r2SCAN+rVV10 predicts that pyridine adsorbed on Si(111), with one OH on each top Si atom (molecular adsorbate, areal density 0.87 nm⁻²) (remark: an idealized termination) has a vacuum level shift on adsorption of -0.51 eV.